DFT results

| Formula | Case | Method | Remark | Result |
|---|---|---|---|---|
| perovskite cell of 4 SrTiO3 units with 1 of its strontium atoms replaced by barium | (001) film at +2% biaxial strain, space group Pmm2 | r2SCAN+rVV10 | not checked against measurements; functionals give different space groups; for one orientation of the dopants | effective coordination number of Sr 11.6; maximum displacement d_max of Sr from its ideal site 0.16 Å; average Ti bond length 1.941 Å; shortest nearest-neighbour bond length at Ti sites 1.864 Å; effective coordination number of Ti 5.3; maximum displacement d_max of Ti from its ideal site 0.19 Å |
| Sr-substituted Pbca HfO2 (antipolar orthorhombic), Sr/(all cations) = 3.12%, compensating O vacancy site fraction = 1.56% | epitaxially strained to the (001) plane of the polar phase at -3% biaxial strain, in its own lowest-energy orientation, single Hf31SrO63 SQS | r2SCAN+rVV10 | - | effective coordination number of Sr 6.2; average bond length of Sr 2.449 Å; effective coordination number of Hf 6.7; average bond length of Hf 2.122 Å; effective coordination number of O 3.4; average bond length of O 2.121 Å |
| perovskite cell of 8 SrTiO3 units with 6 of its strontium atoms replaced by barium | single stress-free SQS cell, Cm | r2SCAN+rVV10 | not checked against measurements | effective coordination number of Sr 11.8; maximum displacement d_max of Sr from its ideal site 0.12 Å; average Ti bond length 1.955 Å; shortest nearest-neighbour bond length at Ti sites 1.869 Å; effective coordination number of Ti 5.4; maximum displacement d_max of Ti from its ideal site 0.19 Å |
| Sr-substituted m-phase Hf0.5Zr0.5O2 (P21/c) with a Sr cation fraction of 3.12% and a compensating O-vacancy fraction of 1.56% | epitaxially strained to the (001) plane of the polar phase at -1% biaxial strain, in its own lowest-energy orientation, single Zr16Hf15SrO63 SQS | r2SCAN+rVV10 | - | effective coordination number of Sr 5.6; average bond length of Sr 2.391 Å; effective coordination number of Hf 6.6; average bond length of Hf 2.114 Å; effective coordination number of Zr 6.6; average bond length of Zr 2.129 Å |
| t-ZrO2:Sr (P42/nmc) with 3.12% Sr on the cation sublattice and 1.56% charge-compensating V_O on the O sublattice | 0 GPa, Zr31SrO63 quasirandom supercell, single configuration | r2SCAN+rVV10 | - | effective coordination number of Sr 6.8; average bond length of Sr 2.438 Å; effective coordination number of Zr 6.6; average bond length of Zr 2.152 Å; effective coordination number of O 3.3; average bond length of O 2.155 Å |
| tetragonal (P42/nmc) Hf0.5Zr0.5O2 with Sr on 6.25% of the cation sites and compensating vacancies on 3.12% of the O sites | clamped to the polar phase's (001) plane at 0% biaxial strain, in its own lowest orientation, one quasi-random Hf15Zr15Sr2O62 cell | r2SCAN+rVV10 | the tetragonal cell is distorted, and is tetragonal only on average | effective coordination number of Sr 6.8; average bond length of Sr 2.476 Å; effective coordination number of Hf 6.5; average bond length of Hf 2.125 Å; effective coordination number of Zr 6.7; average bond length of Zr 2.153 Å |
| Sr-doped polar orthorhombic ZrO2 (Pca2₁) with Sr on 3.12% of cation sites and charge-compensating vacancies on 1.56% of O sites | film orientation (001), +3% biaxial strain, Zr31SrO63 simulation cell, one quasi-random structure | r2SCAN+rVV10 | - | effective coordination number of Sr 6.4; average bond length of Sr 2.477 Å; effective coordination number of Zr 6.3; average bond length of Zr 2.151 Å; effective coordination number of O 3.2; average bond length of O 2.155 Å |
| perovskite cell of 8 SrHfO3 units with 2 of its strontium atoms replaced by barium | single SQS, zero stress, space group P21/m | r2SCAN+rVV10 | not checked against measurements | effective coordination number of Sr 9; maximum displacement d_max of Sr from its ideal site 0.13 Å; average Hf bond length 2.078 Å; shortest nearest-neighbour bond length at Hf sites 2.061 Å; effective coordination number of Hf 6; maximum displacement d_max of Hf from its ideal site 0.03 Å |
| rutile TiO2 with 2 Sr_Ti and 2 V_O per 8-f.u. cell | energetically preferred among sampled configurations, mechanically free, P1 structure | r2SCAN+rVV10 | not checked against measurements; the rutile cell is probably only metastable; the rutile cell is partly reconstructed; functionals give different forms of the rutile cell | effective coordination number of Sr 6.5; maximum displacement d_max of Sr from its ideal site 0.87 Å; maximum displacement d_max of O from its ideal site 1.01 Å |
| Sr-doped polar orthorhombic HfO2 (Pca2₁) with Sr on 6.25% of cation sites and charge-compensating vacancies on 3.12% of O sites | film orientation (001), +2% biaxial strain, Hf30Sr2O62 simulation cell, one quasi-random structure | r2SCAN+rVV10 | - | effective coordination number of Sr 6.2; average bond length of Sr 2.466 Å; effective coordination number of Hf 6.4; average bond length of Hf 2.134 Å; effective coordination number of O 3.2; average bond length of O 2.138 Å |
| anatase TiO2 co-doped with 1 Sr on Ti and 2 F on O sites per 16 formula units | lowest-energy configuration found, relaxed to zero stress, space group P-4m2 | r2SCAN+rVV10 | not checked against measurements | effective coordination number of Sr 6; maximum displacement d_max of Sr from its ideal site 0.00 Å; maximum displacement d_max of O from its ideal site 0.56 Å; maximum displacement d_max of F from its ideal site 0.82 Å |
| Sr-substituted m-phase Hf0.25Zr0.75O2 (P21/c) with a Sr cation fraction of 3.12% and a compensating O-vacancy fraction of 1.56% | 0 GPa, Zr24Hf7SrO63 quasirandom supercell, single configuration | r2SCAN+rVV10 | - | effective coordination number of Sr 5.7; average bond length of Sr 2.397 Å; effective coordination number of Zr 6.6; average bond length of Zr 2.138 Å; effective coordination number of Hf 6.7; average bond length of Hf 2.130 Å |
| t-Hf0.75Zr0.25O2:Sr (P42/nmc) with 3.12% Sr on the cation sublattice and 1.56% charge-compensating V_O on the O sublattice | 0 GPa, Hf23Zr8SrO63 quasirandom supercell, single configuration | r2SCAN+rVV10 | the tetragonal cell is distorted, and is tetragonal only on average | effective coordination number of Sr 7.8; average bond length of Sr 2.511 Å; effective coordination number of Hf 6.8; average bond length of Hf 2.136 Å; effective coordination number of Zr 6.7; average bond length of Zr 2.152 Å |
| a (001) superlattice of perovskite SrTiO3 and BaTiO3 | 1 and 3 cation planes in turn, stress-free, space group Cm | r2SCAN+rVV10 | not checked against measurements | effective coordination number of Sr 11.7; maximum displacement d_max of Sr from its ideal site 0.12 Å; average Ti bond length 1.954 Å; shortest nearest-neighbour bond length at Ti sites 1.843 Å; effective coordination number of Ti 5.4; maximum displacement d_max of Ti from its ideal site 0.20 Å |